Simulation summary

We ran r²SCAN on a neutral In vacancy (V_In) in La3InTe6 (space group Cmc21) and found that its vacancy-induced change in total magnetic moment is 0.53 Bohr magnetons.
When a neutral Se vacancy in KPt2Se3 (space group P-3m1) is calculated with r2SCAN+rVV10, the vacancy-induced change in total magnetic moment is 0.00 Bohr magnetons.
We ran r²SCAN on a neutral Ge vacancy (V_Ge) in Hf3GeN2 (space group P63/mmc) and found that its vacancy-induced change in total magnetic moment is 0.00 Bohr magnetons.
When a neutral Sr vacancy (V_Sr) in SrPdSn3 (space group I4mm) is calculated with r²SCAN, the vacancy-induced change in total magnetic moment is 0.00 Bohr magnetons.
When a neutral I vacancy (V_I) in KAuI3 (space group P21/c) is calculated with r2SCAN+rVV10, the vacancy-induced change in total magnetic moment is 0.99 Bohr magnetons.
When a neutral Zn vacancy in KZnAs (space group P63/mmc) is calculated with r²SCAN, the vacancy-induced change in total magnetic moment is 0.00 Bohr magnetons.
When a neutral Sb vacancy (V_Sb) in half-Heusler MgPtSb is calculated with r²SCAN, the vacancy-induced change in total magnetic moment is 0.00 Bohr magnetons.
When a neutral N vacancy (V_N) in EuHfN2 (space group R-3m) is calculated with r²SCAN, the vacancy-induced change in total magnetic moment is 0.10 Bohr magnetons.
When a neutral Cd vacancy (V_Cd) in CdGaSbS (space group R3m) is calculated with r2SCAN+rVV10, the vacancy-induced change in total magnetic moment is 0.00 Bohr magnetons.
We ran r²SCAN on a neutral O vacancy (V_O) in perovskite BiInO3 (space group Pna21) and found that its vacancy-induced change in total magnetic moment is 0.00 Bohr magnetons.
We ran r²SCAN on a neutral Si vacancy (V_Si) in GeSiS4 (space group I-4) and found that its vacancy-induced change in total magnetic moment is 0.00 Bohr magnetons.
When a neutral Cu vacancy (V_Cu) in CuCdAlTe3 (space group Cm) is calculated with r2SCAN+rVV10, the vacancy-induced change in total magnetic moment is 0.00 Bohr magnetons.